{"compound": "am-HfO2 with a surface OH concentration of 6.7 per nm²", "system": "Cl atom (in CH3Cl2Si; bonded to Si; one of 2 alike) of reacted SiMeCl3 (split into CH3Cl2Si (on O) and Cl (on Hf)), adsorbed at an areal density of 0.84/nm²", "method": "PBEsol ΔSCF on r²SCAN+rVV10 geometries", "remark": "its lab check passed, but had no case like this; one small patch, and a learned potential made the glass; other products may be lower", "EB(Cl 2p3/2) (adsorbate-free surface E_vac = 0, calibrated to one experimental line) [eV]": 204.80}
{"compound": "chlorine-terminated (101) surface of α-cristobalite SiO2 with 4.9 Cl atoms/nm²", "system": "surface Cl atom (bonded to Al of the adsorbate; 1.4 Å above the adsorbate-free surface's top heavy atom) beside reacted AlMe3 (split into C2H6AlCl (with Cl from the slab, with no bond to the surface) and CH3 (on Si)), adsorbed at an areal density of 0.61/nm²", "method": "HSE06 ΔSCF on r²SCAN+rVV10 geometries", "remark": "its lab check passed, but had no case like this; other products may be lower", "EB(Cl 2p3/2) (adsorbate-free surface E_vac = 0, calibrated to one experimental line) [eV]": 204.36}
{"compound": "Si0.5Ge0.5(100)-2×1 with 1 ML of Cl (one on every dimer atom)", "system": "surface Cl atom (bonded to Ge, and to Ga of the adsorbate; 0.1 Å above the adsorbate-free surface's top heavy atom) beside reacted GaEt3 (split into C4H10ClGa (with Cl from the slab, on Cl) and C2H5 (on Ge)), adsorbed at an areal density of 0.82/nm²", "method": "HSE06 ΔSCF on r²SCAN+rVV10 geometries", "remark": "its lab check passed, but had no case like this; one random arrangement of the alloy; other products may be lower", "EB(Cl 2p3/2) (adsorbate-free surface E_vac = 0, calibrated to one experimental line) [eV]": 204.81}